Calculated properties

compound & space group & theory & atomic volume [Å^3/atom] \\
\hline
Co21Sn2B6 & #225 & r2SCAN meta-GGA & 10 \\